Calculated properties

1. MgCdZn8O10 (#65): HSE06 energy of mixing from MgZn4O5 and CdZn4O5 in the I4/mmm structure 10.70 meV/atom